Simulation summary

Au2In2PbSb in R3m | r2SCAN-L | calculated energy band gap: 0.0 eV
CsLaO2 (cesium lanthanum oxide) in R3m, No. 160 | DSH | calculated energy band gap: 5.6 eV